Calculated properties

ωB97M-V/SMD//B3LYP-D4 predicts that the reaction in water of the OH⁻ anion with the silicon nitride model compound Si(NH2)3-NH2 to break the Si–N bond (6 further explicit waters, etchant at 1 mol/L, associative path) (remark: this method missed its lab check; the change with temperature is unreliable; ωB97M-V's Si-N barriers are far below those from measured etch rates) has a Gibbs energy barrier at 80 °C (largest rise from the reactants or any minimum reached first) of 64.7 kJ/mol and a log10 of the Eyring rate per bond in s⁻¹ (80 °C, 1 mol/L of etchant) of 3.3. ωB97M-V//ωB97X-D3(BJ) gives gaseous V(SiClF2)Cl3 a ground-state spin multiplicity of 2.